Q: What does MACE-MPA-0 (machine-learned potential) give for W2SO5 (P4mm) ((110) biaxial strain, ε = +0.5%) (remark: doubtful: it relaxed to a cell whose proportions differ from the given one's by over 8%)?
A: The strain-induced change in total energy is -1.402 meV atom⁻¹ and the average in-plane stress (tensile positive) is 0.680 GPa.